In experiments on undoped N4Si3 (amorphous), the band gap is 5.0 eV (approximate value). Substitutional Al on the Si site in willemite-II N₄Si₃ (16.7% Al substitution) was studied in WC, where its theoretical widest gap near the Fermi level equals 3.677 eV and its theoretical gap between filled and empty levels equals 0.000 eV.
Within revPBE+D3(BJ), the (11-20) surface of rhombohedral Sb in R-3m (8.7 Å film) (remark: doubtful) is found to have a density of states within about 0.2 eV of the Fermi level of 0.158 states/eV per atom.
A 2D form of rhombohedral ordered Ge₀.₅Si₀.₅CrTe₃ in R3 (1-layer slab) was studied in HSEsol, where its largest spin moment on one atom equals 3.299 μB.
Within PBE+D3(BJ), triclinic S₄Se₅ in P1 is found to have a theoretical band gap of 0.96 eV.
The neutral F interstitial in rhombohedral I₃P in R3̄ (supercell size: 32 atoms, chemical potential limit: I-rich) was studied in SevenNet-l3i5+D3(BJ) (machine-learned potential), where its defect formation energy equals -2.49 eV.
A neutral H vacancy in Ba3CaH8 in Pm-3m (48-atom cell, from the pure elements) was studied in SevenNet-0 (machine-learned potential), where its defect formation energy equals 0.17 eV.
orthorhombic In₃P₂Sb in C222₁ was studied in PET-MAD-S 1.6 (machine-learned potential), where its shear modulus (Hill average) equals 26.91 GPa, its Young's modulus (Hill average) equals 69.67 GPa and its highest zone-centre vibration of the computed cell equals 312.1 cm⁻¹.
A thin (111)-oriented layer of Fe (~12 Å thick, outermost Fe replaced by V) was studied in GGA-PBEsol (remark: doubtful), where its mean distance to the nearest neighbour equals 2.355 Å, its height between the outermost atoms equals 11.06 Å and its distance from a replaced site to the nearest atom of the rest of the film equals 2.256 Å.
RuAsP in Pmn21 was studied in r²SCAN, where its hole mass (harmonic mean over directions) equals 0.902 m_e.
Mg2FeNiF8 in Immm was studied in GGA-PBEsol, where its energy of formation equals -2.65 eV/atom.
Within GGA-PBE, a thin (001)-oriented layer of GeRh (thickness ≈ 10 Å) is found to have a work function of 4.48 eV.
a monoclinic BaSe₂(0 1 0) slab in C2/c (film thickness 4.8 Å) was studied in GGA-PBE, where its ionization energy equals 5.19 eV.